Calculated properties

neutral O atom interacting with a neutral Se atom in vacuum, lowest-energy electronic solution found, classical scattering integral over the repulsive part of the pair potential, energy as ECM | scalar-relativistic MP2 (remark: not checked against measurements) | MTCS at 100 eV 2.49 Å² | MTCS at 300 eV 1.50 Å² | MTCS at 1000 eV 0.701 Å² | MTCS at 3000 eV 0.313 Å²
neutral P atom interacting with a neutral Y atom in vacuum, lowest-energy electronic solution found, classical scattering integral over the repulsive part of the pair potential, energy as ECM | scalar-relativistic LDA (remark: not checked against measurements) | MTCS at 100 eV 3.91 Å² | MTCS at 300 eV 2.32 Å² | MTCS at 1000 eV 1.11 Å² | MTCS at 3000 eV 0.526 Å²
neutral Nb atom interacting with a neutral Ir atom in vacuum, lowest-energy electronic solution found, classical scattering integral over the repulsive part of the pair potential, energy as ECM | scalar-relativistic r²SCAN (remark: not checked against measurements) | MTCS at 100 eV 4.79 Å² | MTCS at 300 eV 3.27 Å² | MTCS at 1000 eV 1.95 Å² | MTCS at 3000 eV 1.09 Å²
neutral Fe atom interacting with a neutral Kr atom in vacuum, lowest-energy electronic solution found, classical scattering integral over the repulsive part of the pair potential, energy as ECM | scalar-relativistic r²SCAN (remark: not checked against measurements) | MTCS at 100 eV 3.84 Å² | MTCS at 300 eV 2.38 Å² | MTCS at 1000 eV 1.29 Å² | MTCS at 3000 eV 0.649 Å²
neutral Y atom interacting with a neutral Ir atom in vacuum, lowest-energy electronic solution found, classical scattering integral over the repulsive part of the pair potential, energy as ECM | scalar-relativistic LDA (remark: not checked against measurements) | MTCS at 100 eV 4.75 Å² | MTCS at 300 eV 3.24 Å² | MTCS at 1000 eV 1.92 Å² | MTCS at 3000 eV 1.07 Å²
neutral Be atom interacting with a neutral Ca atom in vacuum, lowest-energy electronic solution found, classical scattering integral over the repulsive part of the pair potential, energy as ECM | scalar-relativistic r²SCAN (remark: not checked against measurements) | MTCS at 100 eV 1.94 Å² | MTCS at 300 eV 0.924 Å² | MTCS at 1000 eV 0.354 Å² | MTCS at 3000 eV 0.128 Å²
neutral Cs atom interacting with a neutral Pt atom in vacuum, lowest-energy electronic solution found, classical scattering integral over the repulsive part of the pair potential, energy as ECM | scalar-relativistic MP2 (remark: not checked against measurements; less sure, as one determinant describes the pair poorly) | MTCS at 1000 eV 2.29 Å² | MTCS at 3000 eV 1.28 Å²
neutral Cl atom interacting with a neutral Hg atom in vacuum, lowest-energy electronic solution found, classical scattering integral over the repulsive part of the pair potential, energy as ECM | scalar-relativistic LDA (remark: not checked against measurements) | MTCS at 100 eV 4.31 Å² | MTCS at 300 eV 2.69 Å² | MTCS at 1000 eV 1.47 Å² | MTCS at 3000 eV 0.756 Å²
neutral Cl atom interacting with a neutral Ta atom in vacuum, lowest-energy electronic solution found, classical scattering integral over the repulsive part of the pair potential, energy as ECM | scalar-relativistic Hartree-Fock (remark: not checked against measurements) | MTCS at 100 eV 4.26 Å² | MTCS at 300 eV 2.59 Å² | MTCS at 1000 eV 1.36 Å² | MTCS at 3000 eV 0.698 Å²
neutral K atom interacting with a neutral Mn atom in vacuum, lowest-energy electronic solution found, classical scattering integral over the repulsive part of the pair potential, energy as ECM | scalar-relativistic MP2 (remark: not checked against measurements; less sure, as one determinant describes the pair poorly) | MTCS at 100 eV 3.13 Å² | MTCS at 300 eV 1.82 Å² | MTCS at 1000 eV 0.960 Å² | MTCS at 3000 eV 0.453 Å²
neutral Re atom interacting with a neutral Au atom in vacuum, lowest-energy electronic solution found, classical scattering integral over the repulsive part of the pair potential, energy as ECM | scalar-relativistic r²SCAN (remark: not checked against measurements) | MTCS at 100 eV 5.53 Å² | MTCS at 300 eV 3.71 Å² | MTCS at 1000 eV 2.24 Å² | MTCS at 3000 eV 1.32 Å²
neutral Ar atom interacting with a neutral I atom in vacuum, lowest-energy electronic solution found, classical scattering integral over the repulsive part of the pair potential, energy as ECM | scalar-relativistic Hartree-Fock (remark: not checked against measurements) | MTCS at 100 eV 5.04 Å² | MTCS at 300 eV 2.94 Å² | MTCS at 1000 eV 1.44 Å² | MTCS at 3000 eV 0.697 Å²
neutral Al atom interacting with a neutral Rb atom in vacuum, lowest-energy electronic solution found, classical scattering integral over the repulsive part of the pair potential, energy as ECM | scalar-relativistic MP2 (remark: not checked against measurements) | MTCS at 100 eV 3.92 Å² | MTCS at 300 eV 2.12 Å² | MTCS at 1000 eV 1.02 Å² | MTCS at 3000 eV 0.466 Å²
neutral As atom interacting with a neutral Sb atom in vacuum, lowest-energy electronic solution found, classical scattering integral over the repulsive part of the pair potential, energy as ECM | scalar-relativistic r²SCAN (remark: not checked against measurements) | MTCS at 100 eV 4.75 Å² | MTCS at 300 eV 3.02 Å² | MTCS at 1000 eV 1.70 Å² | MTCS at 3000 eV 0.885 Å²
neutral Sc atom interacting with a neutral Cr atom in vacuum, lowest-energy electronic solution found, classical scattering integral over the repulsive part of the pair potential, energy as ECM | scalar-relativistic ωB97M-V (remark: not checked against measurements) | MTCS at 100 eV 2.99 Å² | MTCS at 300 eV 1.81 Å² | MTCS at 1000 eV 0.974 Å² | MTCS at 3000 eV 0.467 Å²
neutral Ag atom interacting with a neutral Os atom in vacuum, lowest-energy electronic solution found, classical scattering integral over the repulsive part of the pair potential, energy as ECM | scalar-relativistic MP2 (remark: not checked against measurements) | MTCS at 100 eV 5.20 Å²
neutral In atom interacting with a neutral Lu atom in vacuum, lowest-energy electronic solution found, classical scattering integral over the repulsive part of the pair potential, energy as ECM | scalar-relativistic CCSD(T) (remark: not checked against measurements) | MTCS at 100 eV 5.44 Å²
neutral Li atom interacting with a neutral Br atom in vacuum, lowest-energy electronic solution found, classical scattering integral over the repulsive part of the pair potential, energy as ECM | scalar-relativistic Hartree-Fock (remark: not checked against measurements) | MTCS at 100 eV 1.91 Å² | MTCS at 300 eV 0.946 Å² | MTCS at 1000 eV 0.378 Å² | MTCS at 3000 eV 0.138 Å²
neutral Cd atom interacting with a neutral Au atom in vacuum, lowest-energy electronic solution found, classical scattering integral over the repulsive part of the pair potential, energy as ECM | scalar-relativistic CCSD(T) (remark: not checked against measurements) | MTCS at 100 eV 5.75 Å² | MTCS at 300 eV 3.75 Å²
neutral Sr atom interacting with a neutral In atom in vacuum, lowest-energy electronic solution found, classical scattering integral over the repulsive part of the pair potential, energy as ECM | scalar-relativistic CCSD(T) (remark: not checked against measurements) | MTCS at 100 eV 5.30 Å² | MTCS at 300 eV 3.24 Å² | MTCS at 1000 eV 1.81 Å² | MTCS at 3000 eV 0.954 Å²
neutral Ru atom interacting with a neutral In atom in vacuum, lowest-energy electronic solution found, classical scattering integral over the repulsive part of the pair potential, energy as ECM | scalar-relativistic ωB97M-V (remark: not checked against measurements) | MTCS at 100 eV 5.21 Å² | MTCS at 300 eV 3.32 Å² | MTCS at 1000 eV 1.87 Å² | MTCS at 3000 eV 1.03 Å²
neutral Co atom interacting with a neutral Au atom in vacuum, lowest-energy electronic solution found, classical scattering integral over the repulsive part of the pair potential, energy as ECM | scalar-relativistic MP2 (remark: not checked against measurements; less sure, as one determinant describes the pair poorly) | MTCS at 100 eV 4.39 Å²
an isolated pair of neutral La and W atoms, lowest electronic state found, classical scattering by the repulsive part of the potential, by centre-of-mass energy | scalar-relativistic ωB97M-V (remark: not checked against measurements) | MTCS at 100 eV 5.50 Å² | MTCS at 300 eV 3.70 Å² | MTCS at 1000 eV 2.17 Å² | MTCS at 3000 eV 1.23 Å²
an isolated pair of neutral Sc and Pt atoms, lowest electronic state found, classical scattering by the repulsive part of the potential, by centre-of-mass energy | scalar-relativistic LDA (remark: not checked against measurements) | MTCS at 100 eV 4.06 Å² | MTCS at 300 eV 2.67 Å² | MTCS at 1000 eV 1.53 Å² | MTCS at 3000 eV 0.816 Å²